Calculated properties

Q: What does PBEsol give for orthorhombic Au₅FeMnPt (Pmm2, No. 25)?
A: The ΔE_f is 0.05 eV atom⁻¹.